Relaxed structures from a DFT study of interstitial H near the interface of nitrided SiO2 on 4H-SiC(11-20)

They can include metastable forms and reference structures, such as a clean host or a free molecule. Learned potentials proposed many of the starting structures, and made any amorphous part.

A periodic cell (C68H5N12O60Si107, charge -1), relaxed in r2SCAN:
252
Lattice="10.6618 0 0 0 10.0772 0 0.2082 1.0451 27.3764" pbc="T T T"
Si 2.642 0.18 0.592
C 2.73 2.144 0.574
Si 0.955 2.892 0.636
Si 8.026 0.416 0.708
Si 9.954 5.396 0.674
Si 6.208 7.83 0.709
C 6.31 9.705 0.698
Si 6.275 2.868 0.79
Si 4.597 5.304 0.791
Si 0.942 7.854 0.759
N 1.011 9.617 0.849
N 7.859 2.165 0.91
N 6.219 4.62 0.907
N 0.881 4.655 0.855
N 4.634 7.054 0.914
N 10.016 7.147 0.897
C 0.044 2.139 2.133
C 8.939 4.68 2.125
C 3.623 9.672 2.128
C 8.966 9.713 2.148
Si 0.079 0.25 2.166
Si 5.381 0.276 2.197
Si 3.585 2.756 2.208
Si 8.915 2.789 2.176
C 3.586 4.655 2.229
Si 1.822 5.285 2.204
Si 7.171 5.298 2.204
C 1.878 7.166 2.216
C 7.21 7.185 2.156
Si 3.65 7.767 2.209
Si 8.985 7.811 2.177
C 5.351 2.159 2.251
Si 2.721 0.229 3.71
Si 8.071 0.259 3.728
C 2.694 2.128 3.731
C 8.065 2.162 3.75
Si 0.919 2.762 3.723
C 0.936 4.656 3.749
Si 9.823 5.294 3.727
C 9.832 7.195 3.749
Si 6.3 7.81 3.734
C 0.939 9.697 3.737
C 6.288 9.702 3.727
Si 6.272 2.778 3.767
C 6.286 4.672 3.764
Si 4.495 5.286 3.769
C 4.518 7.187 3.769
Si 0.959 7.804 3.751
Si 0.059 0.248 5.28
Si 5.393 0.248 5.272
C 0.048 2.142 5.274
C 5.379 2.144 5.29
Si 3.597 2.76 5.279
Si 8.937 2.77 5.29
C 3.602 4.65 5.294
C 8.938 4.66 5.274
Si 1.824 5.282 5.288
Si 7.163 5.293 5.295
C 1.84 7.18 5.287
C 7.174 7.187 5.278
Si 3.619 7.806 5.293
Si 8.949 7.809 5.286
C 3.613 9.695 5.264
C 8.943 9.698 5.273
C 2.712 2.14 6.821
C 8.043 2.145 6.827
Si 0.935 2.764 6.819
Si 6.265 2.768 6.828
C 0.937 4.653 6.824
C 6.27 4.658 6.829
Si 4.492 5.284 6.832
Si 9.825 5.287 6.821
C 4.5 7.181 6.831
C 9.832 7.182 6.821
Si 0.947 7.804 6.822
Si 6.277 7.807 6.817
C 0.943 9.693 6.823
C 6.273 9.695 6.811
Si 2.718 10.324 6.815
Si 8.051 10.327 6.817
C 7.164 7.181 8.349
C 5.373 2.143 8.355
C 10.706 2.138 8.355
Si 3.597 2.764 8.369
Si 8.929 2.763 8.371
C 3.599 4.654 8.364
C 8.932 4.653 8.359
Si 1.823 5.283 8.364
Si 7.157 5.287 8.366
C 1.833 7.178 8.353
Si 3.609 7.804 8.369
Si 8.941 7.803 8.358
C 3.604 9.694 8.357
C 8.938 9.692 8.354
Si 5.381 10.326 8.351
Si 10.714 10.322 8.368
C 2.703 2.139 9.911
C 8.033 2.14 9.908
Si 0.922 2.757 9.906
Si 6.256 2.767 9.897
C 0.929 4.646 9.896
C 6.264 4.656 9.898
Si 4.489 5.285 9.903
Si 9.814 5.278 9.906
C 4.501 7.182 9.906
C 9.83 7.174 9.888
Si 0.947 7.797 9.893
Si 6.278 7.805 9.89
C 0.938 9.687 9.913
C 6.27 9.693 9.877
Si 2.714 10.32 9.909
Si 8.047 10.322 9.899
C 5.37 2.15 11.423
C 10.692 2.131 11.436
C 8.912 4.642 11.447
C 3.607 4.66 11.435
Si 1.819 5.267 11.435
Si 7.139 5.287 11.445
C 1.839 7.174 11.411
C 7.166 7.184 11.417
Si 8.954 7.801 11.429
C 8.928 9.693 11.435
Si 5.387 10.325 11.414
Si 8.907 2.748 11.468
Si 3.58 2.767 11.464
Si 3.62 7.801 11.456
C 3.601 9.698 11.451
Si 10.707 10.31 11.469
C 6.277 9.694 12.948
C 2.654 2.148 13.036
C 8.004 2.127 13.04
Si 0.877 2.718 13.015
Si 6.233 2.771 12.99
C 0.914 4.624 12.978
C 6.251 4.661 13.014
Si 4.467 5.291 13.005
Si 9.825 5.281 12.971
C 4.539 7.175 13.022
C 9.873 7.169 12.955
Si 0.982 7.788 12.97
Si 6.305 7.798 12.983
C 0.938 9.675 13.049
Si 2.69 10.341 13.002
Si 8.055 10.299 13.009
N 1.999 7.105 14.229
N 10.558 1.988 14.311
N 5.202 2.141 14.262
N 3.476 4.631 14.308
N 7.307 7.133 14.276
N 8.994 9.575 14.332
Si 1.867 5.371 14.418
Si 8.921 7.814 14.441
Si 5.327 10.456 14.376
Si 8.981 2.756 14.548
Si 3.614 2.876 14.497
Si 7.21 5.372 14.484
Si 3.567 7.826 14.494
C 3.629 9.69 14.477
Si 10.595 10.308 14.547
C 8.975 4.663 14.557
H 3.12 10.052 15.382
O 6.327 10.083 15.572
O 0.902 5.158 15.725
O 9.629 7.105 15.739
H 8.393 2.251 15.804
O 6.371 4.921 15.787
Si 9.964 5.496 15.936
O 4.137 7.336 15.93
O 3.067 2.532 15.988
O 0.475 9.767 15.992
O 4.063 4.642 17.16
Si 5.643 5.007 17.225
Si 6.413 9.988 17.158
O 9.521 5.07 17.416
Si 3.202 3.276 17.475
Si 4.62 7.59 17.457
O 7.79 9.286 17.543
O 5.155 9.103 17.642
Si 0.561 10.005 17.631
O 6.47 1.388 17.75
O 0.503 1.506 17.782
O 5.794 6.524 17.758
O 1.817 3.483 18.193
O 6.361 3.966 18.22
O 1.966 9.437 18.23
O 4.22 2.399 18.407
O 3.433 7.36 18.519
O 10.106 9.188 18.508
Si 5.801 2.518 18.669
Si 9.905 4.983 18.995
Si 8.561 9.283 18.965
Si 0.834 2.391 19.198
O 0.437 6.056 19.308
Si 2.728 8.556 19.352
O 10.293 3.518 19.453
O 7.939 8.022 19.766
O 8.635 5.486 19.906
O 8.24 10.584 19.88
H 0.155 1.346 20.043
O 3.901 9.394 20.088
O 6.26 2.288 20.191
O 2.172 2.321 20.276
O 1.773 7.941 20.508
Si 0.671 6.79 20.729
Si 8.455 6.86 20.748
Si 7.204 1.191 20.917
O 9.912 7.389 21.252
O 6.182 10.108 21.443
Si 4.587 9.783 21.495
Si 2.496 1.9 21.757
O 1.068 5.721 21.895
O 3.842 1.031 22.004
O 7.468 6.642 22.015
O 8.053 1.963 22.075
O 1.262 1.074 22.466
O 4.338 8.538 22.509
O 9.698 4.124 22.628
O 2.781 3.21 22.685
O 7.023 4.221 22.911
Si 8.344 3.272 22.986
Si 0.205 5.155 23.14
Si 6.862 5.796 23.266
O 5.328 6.293 23.57
Si 4.957 7.87 23.831
O 10.21 6.363 23.972
Si 1.073 10.891 24.039
O 6.404 8.531 24.068
Si 2.349 3.412 24.211
O 1.207 4.537 24.242
O 10.181 10.744 24.419
O 8.594 2.784 24.527
O 1.933 9.613 24.506
O 7.713 5.98 24.65
O 1.689 2.078 24.854
O 7.597 10.519 25.006
O 3.616 3.789 25.122
Si 9.118 6.653 25.098
O 4.019 8.226 25.126
O 8.909 8.255 25.053
Si 8.926 1.342 25.161
Si 7.455 8.933 25.192
Si 2.863 9.185 25.748
Si 4.053 4.016 26.64
O 9.544 6.125 26.577
O 6.93 8.411 26.628
O 3.409 10.494 26.618
O 9.18 1.345 26.761
O 5.604 3.491 26.844
H 0.421 3.626 26.778
O 1.895 8.386 26.782
O 4.119 5.644 26.865
H 5.977 11.09 27.182

A periodic cell (C68H5N12O60Si107, charge -1), relaxed in r2SCAN:
252
Lattice="10.6618 0 0 0 10.0772 0 0.2082 1.0451 27.3764" pbc="T T T"
Si 2.628 0.169 0.596
C 2.716 2.134 0.575
Si 0.942 2.884 0.641
Si 8.008 0.398 0.736
Si 9.938 5.386 0.686
Si 6.188 7.816 0.71
C 6.295 9.69 0.708
Si 6.26 2.858 0.782
Si 4.583 5.292 0.785
Si 0.927 7.846 0.77
N 7.846 2.152 0.914
N 0.868 4.648 0.858
N 6.207 4.609 0.906
N 4.616 7.041 0.921
N 10.002 7.138 0.904
N 0.998 9.609 0.857
C 0.036 2.134 2.14
C 8.93 4.673 2.136
C 3.613 9.666 2.132
Si 0.071 0.245 2.175
Si 5.37 0.268 2.204
Si 3.578 2.75 2.208
Si 8.906 2.782 2.18
C 3.579 4.648 2.227
Si 1.815 5.28 2.205
Si 7.161 5.29 2.203
C 1.869 7.161 2.222
C 7.2 7.178 2.155
Si 3.64 7.76 2.214
Si 8.975 7.805 2.184
C 8.957 9.706 2.168
C 5.344 2.152 2.251
Si 2.718 0.228 3.715
Si 8.068 0.257 3.742
C 2.693 2.128 3.735
Si 0.917 2.762 3.727
Si 9.82 5.292 3.732
Si 6.297 7.808 3.736
C 0.937 9.696 3.744
C 6.284 9.7 3.734
C 8.062 2.16 3.757
Si 6.269 2.776 3.768
C 0.934 4.654 3.752
C 6.283 4.67 3.765
Si 4.493 5.284 3.767
C 4.516 7.185 3.772
C 9.829 7.193 3.753
Si 0.956 7.803 3.756
Si 0.063 0.252 5.286
Si 5.396 0.251 5.279
C 0.052 2.146 5.28
C 5.383 2.147 5.296
Si 3.601 2.763 5.282
Si 8.94 2.774 5.294
C 3.606 4.653 5.296
C 8.941 4.663 5.279
Si 1.829 5.285 5.288
Si 7.166 5.295 5.295
C 1.844 7.183 5.289
C 7.177 7.19 5.279
Si 3.623 7.809 5.296
Si 8.952 7.813 5.29
C 3.616 9.698 5.269
C 8.947 9.701 5.283
C 2.722 2.149 6.827
C 8.053 2.153 6.834
Si 0.945 2.772 6.821
Si 6.275 2.776 6.832
C 0.947 4.661 6.826
C 6.28 4.666 6.833
Si 4.502 5.292 6.832
Si 9.835 5.296 6.821
C 4.51 7.189 6.832
C 9.842 7.19 6.823
Si 0.957 7.812 6.824
Si 6.286 7.815 6.819
C 0.953 9.701 6.826
C 6.283 9.703 6.818
Si 2.729 10.332 6.82
Si 8.06 10.335 6.825
C 7.18 7.194 8.35
C 5.389 2.156 8.364
C 10.722 2.152 8.359
Si 3.613 2.777 8.373
Si 8.945 2.776 8.373
C 3.616 4.666 8.366
C 8.948 4.665 8.36
Si 1.839 5.296 8.362
Si 7.173 5.3 8.368
C 1.85 7.191 8.352
Si 3.625 7.817 8.371
Si 8.957 7.816 8.36
C 3.62 9.707 8.362
C 8.953 9.706 8.36
Si 0.069 10.335 8.371
Si 5.397 10.339 8.359
C 2.725 2.157 9.918
C 8.055 2.157 9.913
Si 0.945 2.776 9.904
Si 6.278 2.784 9.904
C 0.952 4.665 9.896
C 6.286 4.673 9.904
Si 4.512 5.302 9.903
Si 9.836 5.296 9.902
C 4.524 7.199 9.906
C 9.853 7.192 9.887
Si 0.97 7.816 9.892
Si 6.3 7.822 9.891
C 0.962 9.705 9.912
C 6.292 9.711 9.887
Si 2.739 10.337 9.915
Si 8.069 10.34 9.905
C 5.397 2.172 11.437
C 10.72 2.154 11.433
C 3.638 4.681 11.437
C 8.939 4.666 11.444
Si 1.853 5.293 11.429
Si 7.165 5.309 11.449
C 1.87 7.198 11.408
C 7.192 7.207 11.416
Si 8.981 7.825 11.428
C 8.957 9.717 11.439
Si 5.418 10.348 11.431
Si 3.609 2.788 11.468
Si 8.934 2.771 11.468
Si 3.651 7.823 11.458
C 3.633 9.719 11.456
Si 10.737 10.333 11.465
C 9.91 7.201 12.948
C 2.689 2.17 13.044
C 8.034 2.154 13.042
Si 0.913 2.754 13.003
Si 6.264 2.791 13.005
C 0.953 4.654 12.968
C 6.284 4.686 13.032
Si 4.5 5.317 13.007
Si 9.867 5.313 12.955
C 4.573 7.2 13.024
Si 1.016 7.816 12.966
Si 6.34 7.828 12.984
C 0.976 9.705 13.039
C 6.314 9.722 12.968
Si 8.092 10.327 13.019
Si 2.731 10.36 13.01
N 2.029 7.129 14.228
N 10.591 2.044 14.295
N 5.245 2.156 14.29
N 3.508 4.651 14.306
N 7.359 7.174 14.263
N 9.049 9.616 14.341
Si 1.9 5.396 14.414
Si 8.968 7.857 14.439
Si 5.378 10.46 14.423
Si 9.015 2.8 14.536
Si 3.656 2.899 14.495
C 9.028 4.701 14.529
Si 7.28 5.42 14.472
Si 3.604 7.84 14.505
C 3.667 9.707 14.49
Si 10.647 10.368 14.522
H 3.147 10.064 15.389
O 6.357 10.045 15.624
O 0.936 5.171 15.727
O 9.687 7.143 15.731
H 8.442 2.306 15.804
O 6.56 5.01 15.847
Si 9.997 5.53 15.915
O 4.173 7.308 15.925
O 3.113 2.583 16.006
O 0.627 9.955 15.956
O 4.261 4.664 17.062
Si 6.419 9.877 17.225
Si 5.814 5.057 17.264
Si 3.407 3.354 17.431
O 9.513 5.083 17.382
Si 4.58 7.584 17.479
O 5.03 9.129 17.628
Si 0.531 10.206 17.59
O 7.638 8.984 17.675
O 6.532 1.302 17.786
O 1.055 1.638 17.835
O 5.79 6.561 17.84
O 9.724 10.151 18.134
O 2.107 3.837 18.248
O 6.483 3.941 18.219
O 1.62 9.257 18.345
O 4.314 2.448 18.432
O 3.325 7.323 18.462
Si 5.925 2.484 18.677
Si 1.106 2.773 18.959
Si 9.818 4.965 18.971
Si 8.632 9.111 19.009
H 9.752 8.137 19.066
O 10.329 3.449 19.272
O 0.393 5.937 19.364
Si 2.563 8.438 19.362
O 8.553 5.416 19.879
O 7.648 7.983 19.96
O 3.739 9.303 20.073
O 8.242 10.385 20.057
O 6.357 2.251 20.2
O 1.799 2.212 20.309
O 1.697 7.794 20.577
Si 0.555 6.681 20.794
Si 8.298 6.794 20.772
Si 7.177 1.061 20.965
O 9.788 7.228 21.32
Si 4.445 9.717 21.464
O 6.012 10.101 21.452
Si 2.304 1.831 21.771
O 3.651 0.973 21.906
O 0.974 5.592 21.936
O 7.395 6.433 22.074
O 7.958 1.84 22.184
O 1.097 1.004 22.492
O 4.234 8.499 22.524
O 9.575 4.029 22.642
O 2.638 3.146 22.667
Si 8.237 3.168 23.061
O 6.893 4.086 23.058
Si 10.744 5.05 23.172
Si 6.764 5.681 23.346
O 5.241 6.241 23.615
Si 4.899 7.831 23.827
O 10.105 6.262 24.003
O 6.352 8.491 24.041
Si 1.004 10.811 24.078
Si 2.268 3.353 24.222
O 1.088 4.432 24.276
O 1.913 9.556 24.502
O 10.132 10.641 24.492
O 8.575 2.721 24.597
O 7.611 5.908 24.731
O 1.655 1.998 24.863
O 8.838 8.188 25.044
O 7.544 10.469 25.041
O 3.545 3.761 25.113
Si 9.028 6.586 25.129
O 4 8.203 25.146
Si 8.883 1.271 25.211
Si 7.392 8.88 25.182
Si 2.844 9.16 25.759
Si 4.026 4.001 26.626
O 9.495 6.098 26.61
O 6.871 8.373 26.625
O 3.384 10.478 26.619
O 9.162 1.284 26.801
O 5.581 3.481 26.835
H 0.405 3.613 26.787
O 1.874 8.37 26.794
O 4.102 5.628 26.858
H 5.971 11.083 27.19

A periodic cell (C68H5N12O60Si107, charge -1), relaxed in r2SCAN:
252
Lattice="10.6618 0 0 0 10.0772 0 0.2082 1.0451 27.3764" pbc="T T T"
Si 2.642 0.169 0.597
C 2.731 2.133 0.569
Si 0.957 2.884 0.637
Si 8.027 0.407 0.722
Si 9.957 5.387 0.685
Si 6.214 7.819 0.718
C 6.312 9.694 0.703
Si 6.275 2.859 0.789
Si 4.596 5.292 0.783
Si 0.944 7.842 0.777
N 7.859 2.157 0.915
N 0.884 4.646 0.862
N 6.219 4.611 0.907
N 4.637 7.043 0.916
N 10.017 7.138 0.907
N 1.011 9.606 0.856
C 0.046 2.133 2.135
C 8.94 4.674 2.131
C 3.624 9.665 2.133
Si 0.08 0.243 2.171
Si 5.381 0.269 2.2
Si 3.587 2.75 2.205
Si 8.917 2.783 2.179
C 3.588 4.648 2.226
Si 1.825 5.279 2.209
Si 7.17 5.291 2.205
C 1.881 7.159 2.231
C 7.211 7.178 2.167
Si 3.653 7.759 2.212
Si 8.986 7.804 2.185
C 8.966 9.706 2.16
C 5.352 2.153 2.251
Si 2.722 0.226 3.713
Si 8.072 0.256 3.735
C 2.696 2.126 3.731
Si 0.92 2.759 3.724
Si 9.824 5.291 3.731
Si 6.302 7.807 3.74
C 0.941 9.694 3.743
C 6.288 9.699 3.732
C 8.066 2.158 3.753
Si 6.273 2.775 3.767
C 0.937 4.652 3.753
C 6.287 4.668 3.765
Si 4.497 5.282 3.768
C 4.52 7.183 3.773
C 9.834 7.192 3.756
Si 0.961 7.801 3.76
Si 0.06 0.249 5.284
Si 5.394 0.248 5.275
C 0.049 2.143 5.277
C 5.38 2.144 5.291
Si 3.599 2.76 5.279
Si 8.938 2.771 5.292
C 3.604 4.65 5.295
C 8.939 4.66 5.277
Si 1.826 5.282 5.29
Si 7.164 5.293 5.296
C 1.842 7.18 5.294
C 7.176 7.187 5.283
Si 3.621 7.806 5.296
Si 8.95 7.809 5.29
C 3.614 9.695 5.268
C 8.945 9.698 5.279
C 2.713 2.144 6.822
C 8.045 2.148 6.828
Si 0.937 2.767 6.819
Si 6.267 2.772 6.827
C 0.939 4.656 6.826
C 6.271 4.661 6.83
Si 4.494 5.287 6.832
Si 9.828 5.291 6.822
C 4.502 7.184 6.835
C 9.834 7.185 6.825
Si 0.949 7.807 6.826
Si 6.278 7.81 6.819
C 0.945 9.696 6.827
C 6.274 9.698 6.814
Si 2.72 10.327 6.818
Si 8.052 10.331 6.819
C 5.375 2.149 8.355
C 10.708 2.145 8.356
Si 3.599 2.771 8.369
Si 8.931 2.77 8.37
C 3.602 4.66 8.365
C 8.934 4.659 8.359
Si 1.825 5.29 8.365
Si 7.159 5.294 8.366
C 1.835 7.185 8.357
C 7.166 7.187 8.351
Si 3.611 7.811 8.372
Si 8.943 7.81 8.359
C 3.605 9.701 8.361
C 8.939 9.699 8.356
Si 5.383 10.332 8.352
Si 10.716 10.329 8.371
C 2.705 2.148 9.912
C 8.035 2.149 9.906
Si 0.925 2.767 9.903
Si 6.258 2.777 9.894
C 0.932 4.657 9.896
C 6.266 4.665 9.9
Si 4.491 5.295 9.904
Si 9.817 5.288 9.903
C 4.503 7.192 9.91
C 9.833 7.184 9.888
Si 0.95 7.808 9.895
Si 6.279 7.814 9.89
C 0.941 9.697 9.918
C 6.271 9.702 9.879
Si 2.717 10.329 9.914
Si 8.049 10.332 9.898
C 10.695 2.144 11.433
C 5.372 2.162 11.419
C 3.61 4.672 11.436
C 8.914 4.655 11.443
Si 1.824 5.283 11.433
Si 7.141 5.301 11.445
C 1.841 7.189 11.414
C 7.168 7.197 11.417
Si 8.956 7.815 11.426
C 8.931 9.707 11.432
Si 5.388 10.337 11.415
Si 3.583 2.779 11.461
Si 8.91 2.761 11.462
Si 3.622 7.813 11.462
C 3.602 9.71 11.457
Si 10.711 10.323 11.472
C 6.278 9.707 12.946
C 8.005 2.143 13.033
C 2.656 2.159 13.037
Si 0.881 2.74 13.007
Si 6.238 2.788 12.982
C 0.92 4.642 12.973
C 6.253 4.677 13.018
Si 4.468 5.307 13.006
Si 9.832 5.3 12.96
C 4.538 7.189 13.029
C 9.877 7.187 12.95
Si 0.985 7.805 12.974
Si 6.304 7.813 12.981
Si 8.052 10.314 13.002
Si 2.699 10.35 13.017
C 0.94 9.694 13.065
N 5.212 2.158 14.25
N 1.998 7.12 14.231
N 10.556 2.028 14.303
N 3.475 4.638 14.309
N 7.312 7.155 14.271
N 8.991 9.594 14.32
Si 1.868 5.389 14.417
Si 8.923 7.837 14.432
Si 5.347 10.47 14.384
Si 8.977 2.787 14.533
Si 3.632 2.887 14.477
C 8.981 4.688 14.539
Si 7.222 5.397 14.479
Si 3.574 7.833 14.52
C 3.645 9.703 14.494
Si 10.575 10.351 14.545
H 3.141 10.053 15.405
O 6.392 10.155 15.562
O 0.897 5.165 15.722
O 9.635 7.13 15.734
H 8.4 2.286 15.798
O 6.441 4.95 15.816
Si 9.96 5.519 15.918
O 4.127 7.312 15.94
O 3.136 2.523 15.993
O 0.383 9.929 16.038
O 4.134 4.678 17.117
Si 5.706 5.082 17.245
Si 6.389 10.018 17.154
Si 3.32 3.319 17.422
O 9.488 5.072 17.39
Si 4.553 7.626 17.497
O 5.1 9.156 17.532
O 7.752 9.317 17.603
O 6.418 1.428 17.747
Si 0.597 9.894 17.672
O 5.8 6.596 17.762
O 1.995 9.194 17.957
O 1.875 3.569 18.059
O 0.526 1.352 18.163
O 6.378 4.014 18.254
O 4.214 2.497 18.507
O 10.095 9.123 18.527
O 3.415 7.395 18.564
Si 5.827 2.562 18.708
Si 0.939 2.641 19.009
Si 9.836 4.965 18.971
Si 8.558 9.266 19
O 10.23 3.441 19.332
O 0.431 5.918 19.316
Si 2.71 8.697 19.456
O 7.961 8.008 19.816
O 8.591 5.445 19.899
O 8.295 10.581 19.927
O 4.259 9.102 20.054
H 2.101 9.926 20.105
O 6.322 2.298 20.208
O 1.775 2.348 20.348
O 1.905 7.698 20.538
Si 0.738 6.666 20.73
Si 8.482 6.824 20.769
Si 7.246 1.194 20.957
O 9.966 7.28 21.241
Si 4.658 9.737 21.449
O 6.237 10.154 21.554
O 3.8 1.009 21.698
Si 2.398 1.783 21.707
O 1.078 5.575 21.899
O 7.501 6.608 22.037
O 8.099 1.97 22.102
O 1.234 0.941 22.482
O 4.335 8.655 22.624
O 2.752 3.068 22.661
O 9.673 4.109 22.659
Si 8.328 3.267 23.038
O 6.999 4.203 22.957
Si 0.214 5.095 23.166
Si 6.863 5.788 23.287
O 5.332 6.307 23.569
Si 4.974 7.885 23.867
O 10.256 6.321 24.004
O 6.443 8.494 24.099
Si 1.073 10.807 24.067
Si 2.361 3.324 24.193
O 1.209 4.438 24.251
O 10.18 10.716 24.448
O 1.929 9.532 24.54
O 8.588 2.769 24.572
O 7.734 5.964 24.661
O 1.72 1.992 24.857
O 7.609 10.496 25.04
O 3.625 3.737 25.102
Si 9.144 6.629 25.107
O 8.944 8.232 25.062
Si 8.933 1.325 25.192
O 4.056 8.199 25.188
Si 7.489 8.907 25.218
Si 2.879 9.146 25.782
Si 4.055 3.994 26.623
O 9.549 6.104 26.592
O 3.41 10.473 26.632
O 6.97 8.386 26.656
O 9.197 1.33 26.788
O 5.608 3.477 26.841
H 0.422 3.619 26.78
O 1.912 8.353 26.819
O 4.121 5.622 26.856
H 5.981 11.079 27.186
